As2Se3 (amorphous), reaction As-As + HF → As-F + H-As of one molecule with one As-As bond, at one 2.51 Å bond picked as typical, with the attacked As bonded to 2 Se and 1 As, and the leaving As to 2 Se and 1 As at angles of 94° and 101° to the bond, in the product by r2SCAN+rVV10 (remark: a learned potential made the glass) -> As(attacked)–As(leaving) distance 3.05 angstrom, distance from the molecule-derived F to the attacked As site 1.80 angstrom, F(molecule)–H(transferred) distance 4.00 angstrom, As(leaving)–H(transferred) distance 1.53 angstrom